Calculated properties

| compound | symmetry | case | functional | calculated band gap E_g [eV] |
|---|---|---|---|---|
| (100) GeSc2Te4 surface | I-4m2 | 8.7 Å film | HSE06 | 0.98 |